DFT results

| formula | symmetry | system | method | remark | result |
|---|---|---|---|---|---|
| cleavage of SiH3Cl* into SiH3* + Cl* on a NbSi2(10-12) slab terminated by Si and pre-covered by 7.8 CH3 per nm² | - | A = 1.53 nm² | harmonic transition-state theory on r²SCAN+rVV10//rev-vdW-DF2 | the same calculation in rev-vdW-DF2 missed its lab check on clean surfaces' barriers; the surface itself rearranges; the layer rearranges into a higher form than its reference, and a lower one may exist; the barrier may be too high, as the path starts above the reactants' lowest state; may include a further rebuilding of the surface; the barrier may be too low, as DFT didn't follow the whole path | log10 of the forward rate constant in s⁻¹ (200 °C) 2.9; log10 of the forward rate constant in s⁻¹ (300 °C) 4.6; log10 of the forward rate constant in s⁻¹ (400 °C) 5.8; log10 of the backward rate constant in s⁻¹ (300 °C, per site at unit coverages) 1.7 |
| a free-standing (001) film of 6 cation layers cut from polar orthorhombic (Pca21) Hf0.5Zr0.5O2 | - | polar axis c, Hf and Zr in alternate planes, 1×2 cell, with 2 × (OH⁻ added on the positive face and H⁺ added on the negative face), doped with 2 Sm for Hf and 1 O vacancy per 53 Å² cell, dopants in the outermost cation layer at the polarization's negative face | r²SCAN+rVV10 | not checked against measurements; includes a lasting rearrangement of the host | solution energy (taking up bixbyite Sm2O3 and giving off monoclinic HfO2) -0.538 eV per Sm |
| bare (10-10) face of GaN | - | C atom (in C5HF6O2; bonded to H and 2 C) of reacted hexafluoroacetylacetone (enol) (split into C5HF6O2 (on Ga and N) and H (on N)), θ = 1.01 nm⁻² | PBEsol ΔSCF on r²SCAN+rVV10 geometries | its lab check passed, but had no case like this; other products may be lower | core-level C 1s binding energy (from the vacuum level of the adsorbate-free surface, calibrated to one measured line) 289.48 eV |
| bare Co(0001) | - | O atom (bonded to H and C) of intact adsorbed EtCOOH, coverage 1.19 per nm² | RPBE ΔSCF on r²SCAN+rVV10 geometries | not checked against measurements | core-level O 1s binding-energy shift (relative to O bonded to H and C in gaseous EtCOOH, after adding the adsorbate-free surface's work function) -1.58 eV |
| titanium nitride (TiN) | No. 225 | A step (close-packed, with a square microfacet) on the Ti-ended (111) surface, unreconstructed single-layer step, vicinal (112) surface, terrace width 6.9 Å, most stable edge termination in PBEsol at mid-range chemical potentials, lowest-coordinated atom 3-fold N, excess of 1.3 N atoms per period relative to bulk plus terraces | r²SCAN+rVV10 on rescaled PBEsol geometries | this method missed its lab check; a single point with large forces left, so relaxing it would change the energy; run without spin, though a magnetic state lies lower; the unreconstructed terrace may be unstable against steps | step formation energy per period (chemical potentials midway between the pure elements' limits) -1041 meV; step formation energy per length (chemical potentials midway between the pure elements' limits) -347.7 meV/Å; step formation energy per period (Ti-rich, at pure Ti's chemical potential) 1686 meV; step formation energy per period (N-rich, at pure N's chemical potential) -3768 meV |
| Ga-Zn-O in the amorphous phase (Ga:Zn at. ratio 1:5) | - | Ga atom (bonded to 4 O; 3.78 Å from the defect) at an O vacancy with one H 2.3 Å away (charge -1; as H on metal; the missing O was bonded to 1 Ga and 3 Zn; the metals nearest to the vacant site are Zn at 1.3 Å, Ga at 1.5 Å, Zn at 2.0 Å, Zn at 2.4 Å and Zn at 3.5 Å) | r2SCAN | not checked against measurements; a learned potential made the glass; metals trap two of the electrons, and in HSE06 such forms are almost never as stable as charge +1; without the cell's charged background, about 0.2 eV higher per unit of positive charge; with the core hole its sign may differ | initial-state Ga 1s binding-energy shift (relative to its element's mean in the defect-free film) 0.15 eV; initial-state Ga 1s binding-energy shift (relative to the same atom without the defect) 0.23 eV |
| rock-salt magnesium oxide | - | complex of a gallium atom occupying a magnesium lattice site and a nitrogen atom occupying an oxygen lattice site, most stable geometry for each charge state | r2SCAN | not checked against measurements | relaxation volume (charge 0) 1.9 Å³; slope of the formation energy with tensile biaxial strain in the (001) plane (charge 0, minimum over orientations) -49 meV/%; slope of the formation energy with tensile biaxial strain in the (001) plane (charge 0, maximum over orientations) -16 meV/%; slope of the formation energy with tensile strain under uniaxial stress along [110] (charge 0, minimum over orientations) -23 meV/%; slope of the formation energy with tensile strain under uniaxial stress along [110] (charge 0, maximum over orientations) -8 meV/% |
| the reaction CoCl2* → CoCl* + Cl* on Co/Si-terminated CoSi(100) precovered with 13.7 Si per nm² | - | 1.17 nm² cell | RPBE//rev-vdW-DF2 | the surface itself rearranges; the layer rearranges into a higher form than its reference, and a lower one may exist; the saddle has no imaginary mode on a rigid slab; the top lies below the separated reactants or products | reverse activation barrier from the separately adsorbed products 1.11 eV |